Simulation summary

## WCl6 adsorption on Si(100)-2×1 with a single H on each atom of every dimer, 0.85 intact molecules per nm²
RPBE-D3//r2SCAN+rVV10 results
remark: not checked against measurements; the gap nearly closes, so it's sensitive to the cell and method
binding energy to the surface (negative if bound): -0.58 eV

## SiH2(CH3)2 on Co(0001)
r2SCAN+rVV10//rev-vdW-DF2 results
remark: the same calculation in rev-vdW-DF2 missed its lab check; some starts fell apart, so it may be short-lived
ΔE_ads (negative for stable adsorption): -0.36 eV
energy of formation from CH4(g), SiH4(g) and H2(g): 0.14 eV

## adsorbed IrF6 on Ir(111) with preadsorbed F at 5.8 atoms/nm², 1.03 nm² surface supercell
optB88-vdW//rev-vdW-DF2 results
remark: the same calculation in rev-vdW-DF2 missed its lab check on clean surfaces
ΔE_ads (negative for stable adsorption): -2.40 eV
change in adsorption energy relative to the clean surface (positive = weaker binding): 0.13 eV

## 1,2,4-triazole adsorbed on dried amorphous SiO2, with strained, exposed Si and 1.4 free OH per nm², coverage 0.69 per nm², intact
r2SCAN+rVV10 results
remark: this method missed its lab check; one small patch, and a learned potential made the glass; the surface is metastable, as it has a lower form
binding energy to the surface (negative if bound): -1.75 eV

## pyrrole adsorbed on hydroxylated monoclinic ZrO2(-111), with 4.5 bridging OH per nm², 0.75 intact molecules per nm²
HSE06-D3//r2SCAN+rVV10 results
remark: not checked against measurements
binding energy to the surface (negative if bound): -1.08 eV

## AlEt3 adsorbed on fluorinated monoclinic HfO2(-111), with 18.3 F per nm², 0.76 intact molecules per nm²
HSE06-D3//r2SCAN+rVV10 results
remark: not checked against measurements; partly dissociated, with a bond stretched by over 18%; counts from the monomer, though the vapour can be largely dimers; the surface is metastable, as it has a lower form; a bond of the surface opens
binding energy to the surface (negative if bound): -1.37 eV

## C2H2 adsorbate on a hydroxylated TiO2(001) anatase surface with a terminal OH coverage of 4.7 per nm², 0.78 intact molecules per nm²
RPBE-D3//r2SCAN+rVV10 results
remark: not checked against measurements; the real surface's reconstruction is left out
binding energy to the surface (negative if bound): -0.34 eV

## Hf(NEtMe)4 adsorbed on Ru(0001), with a full layer of H in fcc hollows, 0.63 intact molecules per nm²
rev-vdW-DF2 results
remark: not checked against measurements; at best metastable, as a reacted form is lower in r2SCAN+rVV10
binding energy to the surface (negative if bound): -1.00 eV

## surface-bound NO on silicon-terminated CoSi2(111)
r2SCAN+rVV10//rev-vdW-DF2 results
remark: the same calculation in rev-vdW-DF2 missed its lab check
ΔE_ads (negative for stable adsorption): -1.70 eV
energy of formation from NH3(g), H2O(g) and H2(g): 2.76 eV

## cyclo[CH2CH2CH2CH2CHCH] adsorbed on Mo(321)
optB88-vdW//rev-vdW-DF2 results
remark: the same calculation in rev-vdW-DF2 missed its lab check
ΔE_ads (negative for stable adsorption): -1.82 eV
formation energy relative to CH4(g) and H2(g): 3.40 eV

## CHF3 adsorbed on β-Si3N4(0001) with 6.0 NH2 and 6.0 NH per nm², coverage 0.67 per nm², intact
HSE06-D3//r2SCAN+rVV10 results
remark: not checked against measurements
binding energy to the surface (negative if bound): -0.39 eV

## HBr adsorbed on N-terminated ε-TaN(10-11)
r2SCAN+rVV10//rev-vdW-DF2 results
remark: the same calculation in rev-vdW-DF2 missed its lab check
ΔE_ads (negative for stable adsorption): -0.94 eV